Calculated properties

When tetragonal NaLiSeO₄ (space group #82) is calculated with SevenNet-0 (machine-learned potential) (remark: without LO-TO splitting), the top optical phonon is 812 cm-1.

When monoclinic Mn₂Fe₃Co₂ (space group #12) is calculated with MACE-MPA-0 (machine-learned potential) (remark: without LO-TO splitting), the top optical phonon is 258 cm-1.